When SSn in #186 is calculated with mBEEF, the ΔE relative to Imm2 is 110.3 meV/atom.
When rock-salt HgSe in #225 (initially I4/mmm) is calculated with DFT-LDA, the ΔE_f is -0.1 eV atom⁻¹. In the lab, HgSe (cubic, F-43m) shows a formation enthalpy of -59 kJ/mol.
When rhombohedral BiFeO3 in R3c (-1% biaxial strain in the (11-20) plane) is calculated with HSE06 hybrid DFT, the net magnetic moment μ is 0.0 μ_B/atom. As measured, BiFeO3 (perovskite) has a saturation moment per atom of 0.01 μB (in a saturating field, 5 K, weak ferromagnetism of canted antiferromagnet, epitaxial film, SQUID magnetometry).
We ran MACE-MPA-0 (machine-learned potential) on Gd2MnIr4As3 in P-4m2 and found that its ΔE_f is -0.7 eV atom⁻¹.